PBEsol ΔSCF on r2SCAN geometries predicts that a nearest-neighbor V_{O}–S_{O} pair in baddeleyite-type HfO2 (charge -2, on the O site with 3 Hf at 2.04 to 2.14 Å, atom: O with 4 Hf at 2.02 to 2.37 Å and 1 S at 2.54 Å, 2.5 Å from the defect) (remark: such values missed their lab check) has an O 1s binding energy shift with respect to the corresponding site in the pristine bulk of -0.71 eV and an O 1s core-level shift with respect to the site-averaged pristine bulk value of -0.47 eV.
r2SCAN+rVV10 on r2SCAN geometries predicts that interstitial Rh in a-SiOₓ with stoichiometry parameter x = 1.75 (charge +3, Fermi level at mid-gap, mean over cells' lowest sites) (remark: not checked against measurements; the glass is a bond-switching model; charge or spin leaves the guest in some cells; an electronic state is unsure) has an insertion energy relative to bulk Rh of 9.38 eV and a solution energy relative to a free Rh atom of 3.59 eV.
PBEsol predicts that a nearest-neighbor O_{S}–F_{S} pair in molybdenite (MoS2) [P6_3/mmc, #194] (2H polytype, at the measured lattice, charge 0, Cs symmetry) has a mean O–Mo distance (defect O to 3 Mo neighbours) of 2.033 Å and a mean F–Mo distance (defect F to 2 Mo neighbours) of 2.143 Å.
G0W0@ωB97X-D3(BJ)//ωB97X-D3(BJ) gives gaseous Rh(EtCp)(C2H4)2 (name: (ethylcyclopentadienyl)bis(ethylene)rhodium) (remark: not checked against measurements) an E_B of occupied level 25 (numbered from the HOMO, degenerate levels grouped) of 20.4 eV, an E_B of occupied level 26 (numbered from the HOMO, degenerate levels grouped) of 22.4 eV, an E_B of occupied level 27 (numbered from the HOMO, degenerate levels grouped) of 23.6 eV, an E_B of occupied level 28 (numbered from the HOMO, degenerate levels grouped) of 24.7 eV and an E_B of occupied level 29 (numbered from the HOMO, degenerate levels grouped) of 27.0 eV.
HSE06 on r2SCAN+rVV10 geometries predicts that polar orthorhombic (Pca21) Hf0.25Zr0.75O2 with Sr on 3.12% of the cation sites and compensating vacancies on 1.56% of the O sites (stress-free, one quasi-random Zr24Hf7SrO63 cell, uniform polarization reversal through the tetragonal structure) (remark: not checked against measurements) has a barrier height for polarization switching of 41.4 meV per formula unit.
non-spin-polarized r2SCAN+rVV10//rev-vdW-DF2 in VASP predicts that the CH3NH* → CH3N* + H* reaction on Ni2Al3(10-11) (remark: the same calculation in rev-vdW-DF2 missed its lab check; these minima needn't be the lowest) has an E_a (forward, from the last local minimum before the TS) of 1.215 eV and an E_a,rev from the local minimum directly following the TS of 0.659 eV.
harmonic transition-state theory on r2SCAN+rVV10//rev-vdW-DF2 gives Ni–N bond scission of NiN* to Ni* + N* over the Al termination of NiAl(100) (remark: the same calculation in rev-vdW-DF2 missed its lab check on barriers) a decadic logarithm of the forward rate coefficient in s⁻¹ at 200 °C of 10.5, a decadic logarithm of the forward rate coefficient in s⁻¹ at 300 °C of 10.9, a decadic logarithm of the forward rate coefficient in s⁻¹ at 400 °C of 11.2 and a log10 of the site-normalized backward rate constant in s⁻¹ at unit coverages, 300 °C of 2.2.
ωB97M-V/C-PCM//B3LYP-D4 predicts that Ge–Si bond oxidation by peracetic acid in water (Ge(GeH3)(SiH3)(OH)–SiH3 cluster model of SiGe) (3 further explicit waters, etchant at 1 mol/L, multistep oxidation) (remark: this method missed its lab check; the vibrations don't confirm a saddle) has a Gibbs energy of activation Δ‡G for TS1 measured from the isolated reactants (formation of the Si-O bond, 25 °C) of 81.4 kJ/mol.